DFT results

Co_5 on bare Si(100)-p(2×2) with tilted (buckled) dimers, lowest-energy isomer identified, without surface reaction / DFT (PBEsol) (remark: the same calculation in r2SCAN+rVV10 missed its lab check; an atom lies within the surface; rests on an intact structure that is metastable against reacting with the surface; its magnetic state differs between methods) / E/atom above the bulk metal: 0.30 eV / average energy per atom needed to remove all atoms of the cluster from the surface to vacuum as free atoms: 5.52 eV